1. ordered ZnSn₀.₅Si₀.₅As₁.₅P₀.₅ (P1): PBEsol+U (remark: doubtful: it includes the strain energy of another functional's geometry) formation energy referenced to the I4̄ phases of Zn₂SnSiAs₄ and Zn₂SnSiP₄ 2.727 meV/atom